Simulation summary

formula & space group & system & theory & remark & result \\
\hline
Fe_3 cluster on low-cristobalite SiO$_2$(101) with 4.9 single silanol groups per square nanometre & - & lowest form found, unreacted with the surface & rev-vdW-DF2 & the same calculation in r2SCAN+rVV10 missed its lab check; rests on an intact structure that is metastable against reacting with the surface & energy per atom to break the cluster up completely into isolated adatoms on the surface 1.43 eV; energy per atom relative to the bulk metal 2.95 eV; average energy per atom needed to remove all atoms of the cluster from the surface to vacuum as free atoms 2.08 eV \\
gas-phase reaction MoH2Cp2 + Si(OCH3)(OSiH3)3 → MoH(CH3O)Cp2 + SiH(OSiH3)3 & - & second reactant: a molecular model of a methoxy group; surface modeled: silica & transition-state theory with Eckart tunneling on ωB97M-V//ωB97X-D3(BJ) & not checked against measurements & common logarithm of the high-pressure limiting rate coefficient in cm³ molecule⁻¹ s⁻¹ at 100 °C -43.2; common logarithm of the high-pressure limiting rate coefficient in cm³ molecule⁻¹ s⁻¹ at 200 °C -37.8; common logarithm of the high-pressure limiting rate coefficient in cm³ molecule⁻¹ s⁻¹ at 300 °C -34.2; common logarithm of the high-pressure limiting rate coefficient in cm³ molecule⁻¹ s⁻¹ at 400 °C -31.7 \\
GaN & - & B at the Ga position paired with the F interstitial, charge -1, C3v symmetry, local vibrational mode: the 4th highest of 7, mostly of atoms other than the defect's F and B & DFT-r2SCAN & may lie within the host's longitudinal optical band & modal KE fraction (N neighbour, 2.16 Å from defect F) 0.32; kinetic energy distribution (KED) fraction for the more strongly contributing of 2 N atoms located 1.63 Å from the defect B 0.12; modal KE fraction (N neighbour, 1.62 Å from defect B) 0.12; fraction of the mode's kinetic energy on an N atom 1.63 Å from the defect's B (smaller fraction of 2 such atoms) 0.10; mode kinetic energy fraction on the top contributor of 3 nearby N atoms 0.09; modal KE fraction (nearby N, 2nd highest value of 3) 0.09 \\
N diffusion into the Ru(10$\bar{1}$0) surface & - & the most weakly bound atom of an adsorbed layer of 4.3 N atoms/nm² (3 per cell), with the others left on the surface, from its most stable site up to 2.15 Å deep to that 2.15 to 4.3 Å deep & BEEF-vdW + harmonic transition-state theory on rescaled rev-vdW-DF2 geometries and vibrations & not checked against measurements & log₁₀(k/s⁻¹) at 200 °C -9.8; log₁₀(k/s⁻¹) at 300 °C -5.8; log₁₀(k/s⁻¹) at 400 °C -3.1 \\
O interstitial defect in the vicinity of the orthorhombic HfO$_2$(100)/a-SiO$_2$ interface & - & 0.1 Å into the orthorhombic HfO2 from interface 1, bonded to 1 Hf + 1 O at charge +1, bonded to 1 Hf + 1 Si at charge -2 & DFT-HSE06 & one site in one model; a metastable level; this method missed its lab check; includes rebonding & vertical -1→-2 CTL above the VBM of o-HfO$_2$ 3.93 eV; structural relaxation energy after vertical charging, q = -1 to q = -2 2.40 eV; mass-weighted atomic displacement on charge capture or emission, ΔQ (-1/-2) 6.1 amu^½ Å \\
F on O's site in amorphous InGaZnO4 (cooled at 270 K/ps) & - & at an O site originally bonded to Ga at 1.84 Å, Zn at 1.98 Å, Zn at 2.15 Å, In at 2.20 Å & DD-PBE0 & a learned potential made the glass; not checked against measurements; one site in one model & Fermi level, counted upwards from the conduction band minimum, at which the ion takes two electrons and parts into a neutral O vacancy and a distant ion (charge +1) 0.11 eV \\
monoclinic HfO$_2$($\bar{1}$11) after fluorination to a coverage of 18.3 F/nm² & - & recoil ejection of HfF from the surface, kick 25° from the outward normal at a random open azimuth to the group HfF as a whole, which has 3 Hf-O and 4 Hf-F bonds to the surface and whose Hf lies 1.78 Å below the highest atom, 1.31 nm² cell at 0 K & r2SCAN molecular dynamics & not checked against measurements; may be off, as the trajectory didn't conserve energy well & outward E$_{kin}$ of HfF$_4$ after escape (estimate for 13 eV recoil) 0.04 eV \\
Ir & #225 & (111) cleavage with N occupying interstitial sites on the fracture plane, 3.91 N per nm² or 1 per 4 primitive cells of the plane, neutral cell, cut between atomic planes 2.22 Å apart & DFT-r2SCAN & - & unrelaxed E$_{sep}$ (opening δ = 0.25 Å) 0.541 J/m2; unrelaxed E$_{sep}$ (opening δ = 0.37 Å) 0.979 J/m2; unrelaxed E$_{sep}$ (opening δ = 0.45 Å) 1.276 J/m2; unrelaxed E$_{sep}$ (opening δ = 0.65 Å) 1.952 J/m2; unrelaxed E$_{sep}$ (opening δ = 0.9 Å) 2.593 J/m2; unrelaxed E$_{sep}$ (opening δ = 1.4 Å) 3.304 J/m2 \\